Computed values

formula; symmetry; case; functional; result; measured
W2MoN3; P3m1, No. 156; In on the Mo site (In_Mo) (site 2 of 2), 1 of 8 replaced; DFT-PBEsol; density of electronic states g(E) within roughly 0.4 eV on either side of the Fermi level 0.635 states/eV per atom; -
AgInAsI; R3m, No. 160; -; DFT (LDA); cell volume per atom 29.6 Å^3/atom; -
laitakarite (Bi4Se3); -; neutral Se on the Bi site (Se_Bi) (next to 3 Bi and 3 Se), 28-atom cell, Se-rich growth conditions; PBE+D3(BJ); defect formation enthalpy ΔHf -0.96 eV; -
PbSnS3; R3m, No. 160; In on the Pb site (In_Pb), ε_biaxial = +0.8%, strain plane (0001) in the ordered-cell basis, In doping level 25%; rev-vdW-DF2; density of electronic states g(E) within roughly 0.4 eV on either side of the Fermi level 0.243 states/eV per atom; -
PtNiSi2; Pmn21; (100) surface, 5.2 Å film; MACE-MPA-0 (machine-learned potential); surface energy per unit area 1.59 J m⁻²; -
MoGeSi (100); Pmn21, No. 31; 5.0 Å thick; DFT-PBE; density of electronic states g(E) within roughly 0.2 eV on either side of the Fermi level 0.589 states/eV per atom; -
HfTiO4 (hafnium titanate); P-421m, No. 113; (100) facet, 4.8 Å thick; DFT-PBE; calculated Eg 3.62 eV; HfTiO4 (orthorhombic, Pbcn): optical gap = 3.42 eV (film, as deposited, indirect allowed transition, XPS Hf:Ti 0.48:0.52, optical absorption)
ScAlO3 (scandium orthoaluminate); R3c, No. 161; (11-20) facet, 7.7 Å thick; DFT-PBEsol; electron affinity (EA) 2.91 eV; -